Computed values

| Compound | Symmetry | measured | Method | Heat of formation [eV/atom] |
|---|---|---|---|---|
| monoclinic BaCu2Se3 | P21/m | - | r²SCAN+rVV10 | -0.89 |
| Ho2NiIn | P4/mmm | - | r2SCAN | -0.50 |
| orthorhombic Sc6SbSe4 | Cmcm | - | r²SCAN+rVV10 | -1.56 |
| rhombohedral Pd3Tl2S2 | R-3m | - | r2SCAN | -0.42 |
| orthorhombic PbSnS2 | Pmc21 | - | HSE06+D3 | -0.57 |
| tetragonal Tl2MnCl4 | I4/mmm | - | r²SCAN+rVV10 | -1.42 |
| LiPdPt6 | Fm-3m | - | r2SCAN | -0.27 |
| tetragonal W5Si3 | - | formation enthalpy = -170 kJ/mol | PBEsol | -0.23 |
| orthorhombic Pt3Sn2 | Pnma | - | r2SCAN | -0.44 |
| Sc3HfTa2N6 | Cmcm | - | r2SCAN | -1.92 |
| rhombohedral BiSb3Te3 | R-3m | - | r²SCAN+rVV10 | -0.14 |
| AuSc3O6 | P-1 | - | HSE06 | -2.76 |
| Y7Cu3Te12 | P1 | - | r2SCAN | -1.35 |
| orthorhombic LiSH | Pcca | LiSH (phase not stated): formation enthalpy = -254.4 kJ/mol, or -0.8789 eV/atom | r²SCAN+rVV10 | -0.87 |
| orthorhombic Rb2SiSb2 | Ibam | - | r2SCAN | -0.42 |
| Rb24Pb7BiF48 | P1 | - | r2SCAN | -2.72 |
| Ho2PSe | Pmmn | - | r2SCAN | -2.04 |
| tetragonal Ca3FeAlHf2SiO12 | I-42d | - | r²SCAN+U | -3.37 |
| rhombohedral Bi10Te3 | R-3m | - | r²SCAN+rVV10 | -0.10 |
| CuMg2GaTe4 | I-42m | - | r²SCAN+rVV10 | -0.63 |
| hexagonal LuAuAl | P-62m | - | PBEsol | -0.81 |
| η2-CuAl | - | formation enthalpy = -9.8 kcal/mol (298 K) | r²SCAN+rVV10 | -0.23 |
| tetragonal HfRhCu2 | I4/mmm | - | r2SCAN | -0.48 |
| monoclinic Ag2CdSiTe3Se | Cm | - | HSE06+D3 | -0.23 |